Calculated properties

| Formula | Space group | Case | Functional | Remark | Result |
|---|---|---|---|---|---|
| CoMnP2 | P4/mmm, no. 123 | pressurized to 6 GPa | PBEsol+SOC | - | average DOS within approximately ±0.4 eV of the Fermi level 0.813 states/eV per atom |
| AgBC4N4 | P-43m | +1.6% biaxial strain in the (001) plane, other dimensions held | r²SCAN | - | optical transition energy (median) 8.179 eV; energy relative to the unstrained structure 1.447 meV atom⁻¹; mean in-plane stress (negative in compression) 1.110 GPa |
| Ga2Co2Yb | I4/mmm, no. 139 | - | MN12-SX | - | average DOS within approximately ±0.2 eV of the Fermi level 0.440 states/eV per atom |
| MoSn4C5 | P3m1 | - | r²SCAN | - | average DOS within approximately ±0.2 eV of the Fermi level 0.254 states/eV per atom |
| Cd5Mg2Se7 | R3m | - | GGA-PBEsol | - | electron effective mass m* 0.09 m₀ |
| MgNaSb | P4/nmm, no. 129 | [110] axis strained uniaxially by -2% | GGA-PBEsol | doubtful | static εr 17.2 |
| Sc2ZnGeO6 | P4/mmm, no. 123 | cell parameters taken from ZnIn2GeO6 | r²SCAN | - | average DOS within approximately ±0.2 eV of the Fermi level 0.140 states/eV per atom |
| FeCaSrN2 | C2/m, no. 12 | [100] axis strained uniaxially by -2.25% | PBEsol0 | - | net magnetic moment μ 0.00 μB per atom |
| Nb2MoO6 | P-31m | P-31m order with 33% unlike pairs | PBEsol+DMFT | - | maximum dynamically screened moment of a d shell in the paramagnetic state 0.267 μB; largest instantaneous d-shell magnetic moment 1.690 μB; quasiparticle mass renormalisation 1.244 |
| Ru3Cr5 | Cmmm, no. 65 | - | LDA (VWN) | - | average DOS within approximately ±0.2 eV of the Fermi level 0.964 states/eV per atom; largest on-site spin moment 0.000 μB |
| aluminum vanadate | I41/amd, no. 141 | cell parameters taken from ScVO4 | r²SCAN | - | optical transition energy (median) 5.993 eV |
| BiSnAg | Cm, no. 8 | - | HSE | - | calculated band-gap energy 0.00 eV |